## Ag2BaSn2 (I4/mmm)
r2SCAN results
formation energy: -0.3 eV per atom